shorted thin-film capacitor of wurtzite-structured Al$_{0.86}$B$_{0.14}$N(0001) with Si-terminated CoSi$_2$(111) as top and bottom electrodes, 8 cation planes thick, ordered alloy with zigzag chains of the rarer cation, fluorite-type CoSi2 strained to fit the film, abrupt single-domain model by PBEsol on r²SCAN+rVV10 geometries (remark: the same calculation in HSE06 missed its lab check; the electrode is strained by up to 7.1%; an electrode reconstructed) -> electron barrier Φ$_e$ at the interface with negative bound polarization charge 2.30 eV, Φ$_n$ (P pointing toward the interface) 2.54 eV, hole barrier Φ$_h$ at the interface with negative bound polarization charge 2.18 eV, hole SBH at the interface on the head side of the polarization vector 1.94 eV
monoclinic hafnium dioxide, C$_{\mathrm{O}}$-S$_{\mathrm{O}}$ complex, in its lowest form at each charge by HSE (remark: the supercell may bias an open shell's anisotropy; not checked against measurements) -> rate of change of the formation energy with equibiaxial tensile strain in (001), charge +1, Fermi level at the top of the valence band -237 meV/%, first derivative of the defect formation energy with respect to tensile strain, [100] uniaxial stress, q = +1, Fermi level pinned at the top of the valence band -47 meV/%